Computed values

Rb₂PbCeO₄ [P2/m] | r2SCAN | b-axis electron effective mass: 8.9 m0 | electron effective mass along a: 22 m0
Ca₂IrGa₁₂ [P4/mmm] | r2SCAN | DOS at the Fermi level: 0.29 per eV per atom
VRhH [P4/mmm] | r2SCAN | orbital-resolved DOS at E_F for V 3d (eV⁻¹ per V atom): 0.82 | orbital-resolved DOS at E_F for Rh 4d (eV⁻¹ per Rh atom): 0.29 | orbital-resolved DOS at E_F for H 1s (eV⁻¹ per H atom): 0.008
Cu3Au2Ga2 [C2/m] | r2SCAN | optical absorption per unit volume of a small spherical particle in water between 400 and 700 nm: 18 μm²/μm³ | optical absorption per unit volume of a small spherical particle in water between 700 and 1350 nm: 2.8 μm²/μm³
SrAu4In6 [I-42m] | r2SCAN | resistivity–mean free path product along the worst axis: 26.5 ×10⁻¹⁶ Ω m²
Mn₂HfTe₄ [C2/m] | HSE06 | calculated E_gap: 0.3 eV
K₃Cu₃Ta₂Se₈ [C2/c] | r2SCAN+rVV10 | heat of formation: -1.0 eV atom⁻¹
Y3BS2 [Fddd] | r2SCAN | R(450 nm): 26 % | R(550 nm): 27 % | R(633 nm): 34 % | R(650 nm): 35 %
Na₃PdRh₃O₈ [R3̄m] | r2SCAN | heat of formation: -1.2 eV atom⁻¹
Ba₂Au₇Bi [P4̄m2] | r2SCAN | orbital-resolved DOS at E_F for Ba 5d (eV⁻¹ per Ba atom): 0.28 | orbital-resolved DOS at E_F for Au 5d (eV⁻¹ per Au atom): 0.063 | orbital-resolved DOS at E_F for Bi 6s (eV⁻¹ per Bi atom): 0.025 | orbital-resolved DOS at E_F for Bi 6p (eV⁻¹ per Bi atom): 0.59
YI₃ (yttrium triiodide) [R3̄] | r2SCAN + spin-orbit coupling | SOC-induced valence-band spin splitting: 0.00 meV | valence-band spin-splitting constant: 0.00 eV Å | CB spin splitting: 0.00 meV | CB spin-splitting coefficient α: 0.00 eV Å
Mg₂NiCuGe₂ [Ibam] | r2SCAN | DOS at the Fermi level: 0.44 per eV per atom
Zr₅AuIn₄ [P4/mmm] | r2SCAN | mean net atomic charge of Zr from Bader analysis: 0.99 e | mean net atomic charge of Au from Bader analysis: -1.43 e | mean net atomic charge of In from Bader analysis: -0.87 e
Lu₅Ge₃O [P6₃/mcm] | r2SCAN | R(450 nm): 45 % | R(550 nm): 40 % | R(633 nm): 41 % | R(650 nm): 41 %
Ca₁₉In₈N₇ [Fm3̄m] | r2SCAN | net magnetization: 0.0 μB/atom
NbPd₂Ag [P4/mmm] | r2SCAN | L*: 79 | color coordinate a*: 2 | CIE b*: 5 | chroma (C*_ab): 5
AgIn₄AlSe₈ [P4̄2m] | r2SCAN+rVV10 | heat of formation: -0.7 eV atom⁻¹
ZnWF₆ [R3̄] | r2SCAN+U (remark: elastically unstable) | elastic constant C15: 14.8 GPa
VMo₂Rh₃ [Cmmm] | r2SCAN | imaginary dielectric function ε_2 (interband only) at 3 eV: 27 | imaginary dielectric function ε_2 (interband only) at 5 eV: 9.7
Ca₃Sn₂S₇ [Ima2] | r2SCAN+rVV10 shifted to the HSE06 gap | static refractive index n(0): 2.20 | high-frequency dielectric constant: 4.86 | real refractive index (589 nm): 2.31 | long-wavelength birefringence: 0.126 | Δn at 589 nm: 0.153 | Abbe number V_d: 14
Hf3ZnO [Cmcm] | r2SCAN | Hf 5d orbital occupancy per atom: 3.1 | occupied Hf 5d band center relative to the Fermi level: -2.17 eV | Zn 3d orbital occupancy per atom: 9.9 | occupied Zn 3d band center relative to the Fermi level: -7.38 eV | O 2p orbital occupancy per atom: 4.8 | occupied O 2p band center relative to the Fermi level: -7.76 eV
Rb₄Au₆S₅ [P6̄2c] | r2SCAN+rVV10 shifted to the HSE06 gap | n(E ⊥ c) at 589 nm: 2.37 | refractive index n_c at 589 nm: 2.52
Zr₃Bi₂Sb [Cmcm] | r2SCAN+rVV10 | Sb NQCC (absolute value): 22.1 MHz | highest Sb NQR frequency: 6.43 MHz
TiTa₂B₂ [P4/mbm] | r2SCAN | heat of formation: -0.7 eV atom⁻¹